When the reaction Ru(cymene)(chd)* → Ru(chd)* + cymene* on Ru(10-15) precovered with 11.8 H per nm² (1.69 nm² cell, chd: 1,3-cyclohexadiene, cymene: p-cymene) is calculated with optB88-vdW//rev-vdW-DF2 (remark: the same calculation in rev-vdW-DF2 missed its lab check on clean surfaces' barriers; an adsorbate's ring lies on the surface, and has nearly left its metal; an adsorbed state may be short-lived; it may split as it lands; the barrier may be far too high, as the path may not begin at the reactant's lowest pose; the barrier may be far too high, as the top wasn't joined to the reactant; no saddle, as the path falls straight to the products), the energy of the proposed path's top above the adsorbed reactant is 0.24 eV.
When Si$_{3}$H$_{8}$* → SiH$_{3}$SiH$_{2}$* + SiH$_{3}$* on I-precovered, Si-terminated Mo$_{3}$Si(110) (5.9 I/nm²) (supercell area of 1.35 nm²) is calculated with RPBE//rev-vdW-DF2 (remark: it may split as it lands; the layer rearranges into a higher form than its reference, and a lower one may exist; no saddle, and the path may rise further; the reactant is unbound in this method, so this means little), the energy of the proposed path's top above the adsorbed reactant is 2.79 eV.